First-principles data

1. gaseous AlCl3(SMe2), name: trichloro(dimethyl sulfide)aluminium: ωB97M-V without VV10//ωB97X-D3(BJ) magnitude of the dipole moment 6.16 D
2. pair of neutral Sn and Ba atoms in vacuum, μ < 0 if Ba is δ−, lowest-energy electronic solution found: scalar-relativistic r²SCAN electric dipole moment at an internuclear distance of 0.35 Å 6.40 D, electric dipole moment at an internuclear distance of 0.4 Å 2.21 D, electric dipole moment at an internuclear distance of 0.45 Å 0.23 D, electric dipole moment at an internuclear distance of 0.5 Å -0.66 D, electric dipole moment at an internuclear distance of 0.6 Å 1.61 D, electric dipole moment at an internuclear distance of 0.7 Å 0.55 D
3. pair of neutral B and Zn atoms in vacuum, μ < 0 if Zn is δ−, lowest-energy electronic solution found: scalar-relativistic r²SCAN electric dipole moment at an internuclear distance of 1.4 Å 1.74 D, electric dipole moment at an internuclear distance of 1.5 Å 1.94 D, electric dipole moment at an internuclear distance of 1.6 Å 2.12 D, electric dipole moment at an internuclear distance of 1.8 Å 1.37 D, electric dipole moment at an internuclear distance of 2 Å 1.48 D
4. pair of neutral Lu and Au atoms in vacuum, μ < 0 if Au is δ−, lowest-energy electronic solution found: scalar-relativistic r²SCAN electric dipole moment at an internuclear distance of 1 Å -5.25 D, electric dipole moment at an internuclear distance of 1.1 Å -5.34 D, electric dipole moment at an internuclear distance of 1.2 Å -5.42 D, electric dipole moment at an internuclear distance of 1.3 Å -5.50 D, electric dipole moment at an internuclear distance of 1.4 Å -2.08 D, electric dipole moment at an internuclear distance of 1.5 Å -2.42 D